Calculated properties

palladium manganese nickel sulfide Pd6MnNiS8 (space group P2/m, monoclinic) by r2SCAN => shortest distance from Ni to its first shell of neighbours 2.206 Å, longest distance from Ni to its first shell of neighbours 2.206 Å
Ti3ZnIn2 (space group P4/mmm) by PBEsol => density of states within about 0.2 eV of the Fermi level 0.955 states/eV per atom, shear modulus (Hill average) 57.31 GPa, Young's modulus (Hill average) 147.1 GPa, elastic constant C11 172.2 GPa, elastic constant C12 75.76 GPa, elastic constant C13 92.69 GPa
VWSe3Te (space group C2/m, monoclinic) by SOGGA (remark: doubtful: it includes the strain energy of another functional's geometry) => formation energy -0.43 eV per atom
La3Zn2N3P2 (space group I4/mmm, tetragonal) by MACE-MPA-0 (machine-learned potential) => elastic constant C44 14.98 GPa, Poisson's ratio (Hill average) 0.347, longitudinal speed of sound in a polycrystal 4.576 km/s, transverse speed of sound in a polycrystal 2.215 km/s, elastic Debye temperature 287.3 K